Computed values

With DFT (r2SCAN), we obtain for MgTcP (space group P4/nmm) a theoretical density of 5.26 g/cm³, a decomposition energy (negative if stable) of 85 meV/atom, an atomisation energy per atom of 4.33 eV/atom and a total DOS at the Fermi energy of 0.46 per eV per atom.